{"formula": "Ru(10-11) with adsorbed CHCHCHCHC", "xc": "RPBE//rev-vdW-DF2", "remark": "the same calculation in rev-vdW-DF2 missed its lab check", "formation energy (reference species: CH4(g), H2(g)) [eV]": 5.18}
{"formula": "amorphous InGaZnO4 generated with a cooling rate of 270 K/ps", "case": "In atom (bonded to 6 O; 3.42 Å from the defect) at interstitial H (charge -1; as a hydroxyl; nearest metals In at 2.6 Å, In at 2.7 Å, Ga at 2.8 Å, In at 2.8 Å and In at 3.0 Å)", "xc": "r²SCAN", "remark": "not checked against measurements; a learned potential made the glass; metals trap two of the electrons, and in HSE06 such forms are almost never as stable as charge +1; includes a lasting rearrangement of the glass; without the cell's charged background, about 0.2 eV higher per unit of positive charge; with the core hole its sign may differ", "initial-state In 1s core-level binding energy shift relative to the In average in the defect-free film [eV]": 0.24, "initial-state In 1s core-level binding energy shift relative to the same atom in the defect-free structure [eV]": 0.29}
{"formula": "hydroxylated α-cristobalite SiO2(101) (single silanols, 4.9 OH/nm²)", "case": "O atom (in C2H8AlHfO3; bonded to Al and Hf; accepting an H bond from O) of the adsorbed product of the step Hf-O-H* + AlMe3 → Hf-O-AlMe2* + CH4 (earlier: HfCl4 binds at O-H and loses Cl as HCl, then H2O replaces the grafted group's Cl with OH, releasing HCl (three times)), θ = 0.61 nm⁻²", "xc": "r2SCAN ΔSCF on r2SCAN+rVV10 geometries", "remark": "not checked against measurements; the product may have lower forms", "shift in O 1s core ionisation energy relative to oxygen attached to 2 H in H2O gas [eV]": -3.88, "initial-state part of BE(O 1s) − BE(1s of O bonded to 2 H in H2O gas) [eV]": -0.57, "core-hole screening part of the O 1s CLS relative to O coordinated to 2 H in an isolated H2O molecule [eV]": -3.31}
{"formula": "non-crystalline HfO2 with 6.7 surface OH groups per square nanometer", "case": "reaction O-H* + Hf(NMe2)4 → O-Hf(NMe2)3* + HNMe2 (Hf(NMe2)4 = tetrakis(dimethylamido)hafnium) at a full inhibitor layer of acetylacetone (enol) (bound by Hacac + OH* → C5H7O2* + H2O; 3.3 per nm²), less one molecule per cell,, 1.19 nm² periodic slab, gas held at 10 Pa", "xc": "transition-state theory on ωB97M-V//r2SCAN+rVV10", "remark": "not checked against measurements; a surface atom is drawn up, over an unknown barrier; an unconfirmed saddle; one patch of a glass that a learned potential made; with estimated vibrations", "Arrhenius parameter Ea for the rate constant from the adsorbed state at 250 °C [eV]": 1.48, "log k (base 10, k in s⁻¹) for the surface reaction from the adsorbed state at 250 °C": -5.5, "base-10 logarithm of the reverse rate coefficient in s⁻¹ at 250 °C": 4.5, "log10 of the reaction probability at 250 °C": -17.4}
{"formula": "clean (2 × 1) Si(001) surface", "case": "band of the Si-Si stretch of SiH bonded to two Cl and Si (mixed with the motion of the slab's own bonds; symmetric Si-Cl stretch of Cl bonded to Si; one mode per cell) at the reacting site after the step SiH2Cl2(g) → SiHCl2* + H* (at the two atoms of one dimer (bare Si and bare Si)), cell area 2.4 nm²", "xc": "r2SCAN+rVV10", "remark": "the product may have lower forms", "harmonic vibrational wavenumber ν̃ [cm-1]": 450}
{"formula": "MoO2(acac)2 adsorbed on Mo(111)", "case": "acac: acetylacetonate", "xc": "rev-vdW-DF2", "remark": "some starts fell apart, so it may be short-lived", "adsorption zero-point energy difference, adsorbed minus free state [eV]": -0.16, "net Bader charge of the adsorbate [e]": -3.08, "adsorption-induced work function change at a coverage of one adsorbate per 1.55 nm² [eV]": -0.82, "highest unscaled harmonic adsorbate frequency ω_max [cm-1]": 3103}